Computed values

Compound, Symmetry, Case, Functional, Result
AgAu4In, P-6m2, -, MACE-MPA-0 (machine-learned potential), elastic constant C11 106.2 GPa; elastic constant C12 117.7 GPa; elastic constant C13 66.34 GPa; elastic constant C33 186.4 GPa; elastic constant C44 -0.86 GPa
Gd10NiSb5, I422, -, PBE+U, energy of formation -0.78 eV/atom
SnGeSSe, Pmn21, -, HSE06@PBE, calculated band gap 1.27 eV
ordered Sn0.25Si0.75O2, P2/m, uniaxial [001] strain of -1.5%, GGA-PBEsol, static permittivity 11.5
ordered Ta0.5Nb0.5Co2, F-43m, uniaxial [001] strain of -1%, GGA-PBEsol, volume 12.2 Å³/atom
LiGaTe2, P4/mmm, -, GGA-PBEsol, energy of formation -0.30 eV/atom
Te2MoO9, Cmmm, -, GGA-PBEsol, density 4.691 g/cm³; mean distance to the nearest neighbour 1.900 Å; lattice constant a 7.257 Å; lattice constant b 12.73 Å; lattice constant c 3.795 Å; mean distance from the Te site to its 6 nearest neighbours 1.912 Å
CuPt-ordered GaAlAs2, R3m, -, GGA-PBE, hole mass (harmonic mean over directions) 0.150 m_e